Zr-Mn-Sn compound Zr$_{6}$MnSn$_{2}$ (space group P$\bar{6}$2m), at 8 GPa / SOGGA11 / V/N 20.6 A^3/atom